DFT results

Compound & Case & Method & Remark & In 3d core-level shift (CLS) from the mean In binding energy in the pristine film [eV] \\
\hline
amorphous InGaZnO$_{4}$ & In atom (with a share of the trapped electrons; neighbours O at 2.12, 2.23, 2.25, 2.29 and 2.40 Å; nearest metal Ga at 2.90 Å; 2.04 Å from the defect) at an O vacancy (charge 0; the missing O was bonded to 2 In, 1 Ga and 1 Zn; nearest metals Ga at 1.4 Å, In at 2.0 Å, Zn at 2.5 Å, In at 2.7 Å and Zn at 3.2 Å) & r2SCAN ΔSCF & not checked against measurements; a learned potential made the glass & -0.43 \\